{"compound": "cubic perovskite KMgF3", "method": "GGA-PBE", "remark": "doubtful", "harmonic mean of the directional hole effective masses [m_0]": 2.646}